First-principles data

Calculations on an As vacancy in the interfacial region between HfO2 and the In-terminated InAs(001) substrate (5.0 Å from interface 1 toward the InAs bulk, top cation-terminated (001) InAs/HfO2 boundary, bonds to 4 In) with HISS (remark: one site in one model; one charge is only metastable; the same calculation in HSE06 missed its lab check) yield a (+2/+1) charge transition level above the VBM of InAs of -0.11 eV, a (+1/0) charge transition level above the VBM of InAs of 1.01 eV, a (+1/-1) charge transition level above the VBM of InAs of 0.90 eV, a (0/-1) charge transition level above the VBM of InAs of 0.78 eV and a (-1/-2) charge transition level above the VBM of InAs of 1.34 eV.

Calculations on a complex of a Ta substitutional on Hf and a Sc substitutional on Hf in monoclinic hafnium oxide in P2_1/c (charge -1, spin 1/2, about C1 symmetry, nucleus: O with 1 Hf at 2.01 Å, 1 Ta at 2.02 Å and 1 Sc at 2.15 Å, 2.02 Å from the atom with the most spin) with DD-PBE0 on HSE06 geometries yield a ¹⁷O hyperfine coupling (Axx + Ayy + Azz)/3 of 4.51 MHz, an axial component of the ¹⁷O hyperfine tensor, (A∥ − A_iso)/2 of -3.72 MHz, a ¹⁷O quadrupole coupling constant of -1.59 MHz and a N↑ − N↓ in the atom's Voronoi cell of 0.039 electrons.

With harmonic transition-state theory on r2SCAN+rVV10//rev-vdW-DF2, we obtain for the reaction Pt(CH3)3(Cp)* → Pt(CH3)3* + (Cp)* on Si-terminated PtSi(011) (axes b < a < c) precovered with 17.7 Pt per nm² (lateral cell area: 1.58 nm²) (remark: the same calculation in rev-vdW-DF2 missed its lab check on clean surfaces' barriers; an adsorbed state may be short-lived; the barrier may be far too high, as the path may not begin at the reactant's lowest pose; the surface itself rearranges; may be too fast, as any rise to the separated fragments isn't counted) a lg(k_fwd/s⁻¹) at 200 °C of 7.5, a lg(k_fwd/s⁻¹) at 300 °C of 8.3 and a lg(k_fwd/s⁻¹) at 400 °C of 8.8.

With PBE0-D3(BJ)//ωB97X-D3(BJ), we obtain for the gas-phase oxygen transfer NbCp(CO)3 + N2O → NbOCp(CO)3 + N2 (remark: the same calculation in ωB97M-V missed its lab check on transition metals' reaction enthalpies) an enthalpy of reaction at 298 K of -305.4 kJ mol⁻¹.

Calculations on the band of the Si-H stretch of SiH bonded to two Ge and Si (one mode per cell) at the reacting site after the step PH3(g) → PH2* + H* (at the two atoms of one dimer (bare Si and bare Si)) on clean Si0.25Ge0.75(001)-2×1 (2.5 nm² cell) with rev-vdW-DF2 (remark: not checked against measurements; the product may have lower forms) yield an infrared band strength per cell for out-of-plane polarisation of 13 km/mol.

Calculations on Fe on Ga's site next to In on Ga's site in beta-Ga2O3 in C2/m (charge 0, spin 5/2, on the Ga site with 6 O at a mean 2.00 Å and the Ga site with 6 O at a mean 2.00 Å, about C1 symmetry) with HSE06 yield a total spin population on the Fe atoms of 4.31 electrons, a total spin population on the Ga atoms of 0.04 electrons, a total spin population on the In atoms of 0.00 electrons and a total spin population on the O atoms of 0.66 electrons.

With r2SCAN, we obtain for an O atom (bonded to 4 Zn; 2.92 Å from the defect) at an O vacancy holding two H (charge +2; as one H on metal and a hydroxyl; the missing O was bonded to 4 Zn; nearest metals Zn at 1.9 Å, Zn at 1.9 Å, Zn at 2.3 Å, Zn at 2.9 Å and Zn at 3.1 Å) in amorphous GaZnO_x (Ga/Zn = 1/5) (remark: not checked against measurements; a learned potential made the glass; without the cell's charged background, about 0.2 eV higher per unit of positive charge; with the core hole its sign may differ) an O 1s XPS binding energy shift (initial-state approximation) referenced to the mean of all O sites in the defect-free film of 0.18 eV and an initial-state contribution to the O 1s binding energy shift, referenced to the same atom with no defect present of 0.15 eV.

With r2SCAN-D4//ωB97X-D3(BJ), we obtain for the gas-phase dissociation SbH2(NHtBu) → SbH2 + NHtBu (remark: not checked against measurements) a bond dissociation energy (BDE) at 0 K of 2.10 eV.

With G0W0@ωB97X-D3(BJ)//ωB97X-D3(BJ), we obtain for gaseous Mg(iPr-amd) (name: (N,N'-diisopropylacetamidinato)magnesium) (remark: not checked against measurements) a binding energy of occupied level 7 counted down from the HOMO, degenerate levels counted once of 12.1 eV, a binding energy of occupied level 8 counted down from the HOMO, degenerate levels counted once of 12.5 eV, a binding energy of occupied level 9 counted down from the HOMO, degenerate levels counted once of 12.8 eV, a binding energy of occupied level 10 counted down from the HOMO, degenerate levels counted once of 13.5 eV, a binding energy of occupied level 11 counted down from the HOMO, degenerate levels counted once of 13.7 eV and a binding energy of occupied level 12 counted down from the HOMO, degenerate levels counted once of 14.0 eV.

Calculations on the V_C–I complex in tantalum carbide in Fm-3m (I with 6 Ta and 12 C neighbors, including C vacancy formation, chemical potentials from gaseous I2 for I and the pure element for C) with r2SCAN+rVV10 on rescaled r2SCAN geometries (remark: not checked against measurements; the small cell strains the trapped impurity, raising its energy) yield a heat of solution without zero-point correction of 9.23 eV and an E_sol incl. r2SCAN ZPE of 9.26 eV.

Calculations on a complex of a N-site vacancy and a Li substitutional on Al in aluminum nitride (charge -2, spin 1/2, about Cs symmetry, nucleus: N with 4 Al at 1.88 to 1.90 Å, 1.9 Å from the atom with the most spin) with HSE06 (remark: the sign means little, as η is near 1) yield a quadrupolar coupling constant CQ for nitrogen-14 of 0.10 MHz and an asymmetry parameter η of 0.99.

Calculations on an In atom (bonded to 5 O; 3.80 Å from the defect) at interstitial H (charge -1; as H on metal; nearest metals Zn at 1.8 Å, In at 2.0 Å, In at 3.3 Å, In at 3.3 Å and In at 3.4 Å) in amorphous In-Zn oxide (In:Zn = 5:1) with r2SCAN (remark: not checked against measurements; a learned potential made the glass; usually not the lowest form at this charge; without the cell's charged background, about 0.2 eV higher per unit of positive charge; with the core hole its sign may differ) yield an In 1s XPS binding energy shift (initial-state approximation) referenced to the mean of all In sites in the defect-free film of 0.04 eV and an initial-state contribution to the In 1s binding energy shift, referenced to the same atom with no defect present of -0.04 eV.